Calculated properties

[PBEsol+DMFT at 600 K with U = 3.1 eV, J = 0.48 eV and a fixed double counting, paramagnetic] V5Ge4 in Pnma, u: 3.1, j: 0.48, double counting: fixed, bands: pbesol, kelvin: 600: DMFT-calculated electronic gap of the paramagnet = 0.0 eV, DFT+DMFT mass enhancement factor = 1.26, DMFT electronic specific heat coefficient per formula unit = 29.9 mJ/(mol K²), maximum persistent local magnetic moment along one axis in the paramagnetic state (DMFT) = 0.42 Bohr magnetons, highest DMFT-calculated instantaneous local moment along the quantization axis = 1.87 Bohr magnetons